Calculated properties

r²SCAN+U+rVV10 predicts that Rb2MoI2Br4 [C2/m] has a m_e*[010] of 1.1 m0 and an effective electron mass in the c direction of 1.2 m0.
r²SCAN+rVV10 predicts that Br5Ge2Rb [#63] has an electron effective mass along [100] of 0.081 m0, an effective electron mass in the c direction of 2.1 m0 and a m_e*[010] of 4.8 m0.
r²SCAN+U predicts that FeO6RuSr [#149] has an in-plane electron effective mass m*_ab of 4.7 m0.
r²SCAN+rVV10 predicts that CuFrPuS3 [#63] has an electron effective mass along [100] of 4.0 m0 and an effective electron mass in the c direction of 7.1 m0.